Calculated properties

reaction cyclo[C(C)CCC(CC)CHCH]* → cyclo[C(C)CCC(C)CHCH]* + C* on Ru(10-15) by RPBE//rev-vdW-DF2 (remark: not checked against measurements) => surface reaction energy ΔE, each adsorbate in its own cell 0.16 eV
the reaction HCl* → Cl* + H* on Mo(110) precovered with 5.3 C per nm², 1.12 nm² cell by r2SCAN+rVV10//rev-vdW-DF2 (remark: not checked against measurements; an adsorbed state may be short-lived; the surface itself rearranges; the layer rearranges into a lower form than its reference; the layer has a lower arrangement that the search missed) => surface reaction energy ΔE, each adsorbate in its own cell -2.69 eV